First-principles data

Within r²SCAN, the (100) surface plane of rutile tin dioxide (9.5 Å thick) (remark: doubtful: it includes the strain energy of another functional's geometry) is found to have a surface formation energy of 1.5 J/m².

Within r²SCAN, the (010) surface plane of orthorhombic nickel germanide (space group No. 62) (6.9 Å thick) (remark: doubtful: it includes the strain energy of another functional's geometry) is found to have a surface formation energy of 1.6 J/m².

The (10-10) surface plane of dhcp aluminum (9.9 Å thick) was studied in PBE+D3(BJ), where its surface formation energy equals 1.3 J/m². Experimentally, Al (Fm-3m) has a mean surface energy of 0.98 J/m² (solid-vapor surface).

The (11-20) surface plane of dibarium nitride (Ba2N) (space group No. 166) (9.9 Å thick) was studied in PET-OMAD-S (machine-learned potential), where its surface formation energy equals 0.2 J/m².

The (100) surface plane of β-AlGaO3 (20.9 Å thick) was studied in PBEsol (remark: doubtful: it includes the strain energy of another functional's geometry), where its surface formation energy equals 1.0 J/m².

Within PBEsol, the (10-10) surface plane of wurtzite gallium phosphide (16.6 Å thick) is found to have a surface formation energy of 0.8 J/m². In experiments on GaP (zinc-blende, F-43m), the surface energy is 1.9 J/m² ((110) face).

Within SevenNet-l3i5 (machine-learned potential), the (10-10) surface of NiAl (space group R-3m) (8.7 Å film) is found to have a surface formation energy of 1.5 J/m².

The (0001) surface plane of beta-tin nitride (space group No. 176) (6.9 Å thick) was studied in MACE-MPA-0 (machine-learned potential), where its surface formation energy equals 1.3 J/m².

Within LDA, the (11-20) surface plane of CuPt-ordered Ga2PAs (space group No. 160) (5.9 Å thick) (remark: doubtful: it includes the strain energy of another functional's geometry) is found to have a surface formation energy of 1.0 J/m².

Within SevenNet-0 (machine-learned potential), the (110) surface plane of Li2AuGa (space group No. 216) (4.4 Å thick) is found to have a surface formation energy of 0.5 J/m².

The (11-20) surface plane of WC-type tantalum carbide (6.0 Å thick) was studied in LDA (remark: doubtful: it includes the strain energy of another functional's geometry), where its surface formation energy equals 3.0 J/m². In experiments on TaC (phase not stated), the mean surface energy is 1.29 J/m² (1373 K).

The (110) surface plane of CoPd2Ni2 (space group No. 107) (3.7 Å thick) was studied in PBEsol, where its surface formation energy equals 2.2 J/m².

The (11-20) surface of Al2CTe (space group R3m) (5.4 Å film) was studied in LDA (remark: doubtful: it includes the strain energy of another functional's geometry), where its surface formation energy equals 0.9 J/m².

Within PBE, the (100) surface of ZrTi2O (space group Cmmm) (9.3 Å film) is found to have a surface formation energy of 1.8 J/m².

The (010) surface plane of Sb4S3Te3 (space group No. 12) (4.1 Å thick) was studied in PBE, where its surface formation energy equals 0.1 J/m².

Within RPBE, the (010) surface of ScGa2Al3N6 (space group C2/m) (13.4 Å film) (remark: doubtful: it includes the strain energy of another functional's geometry) is found to have a surface formation energy of 2.5 J/m².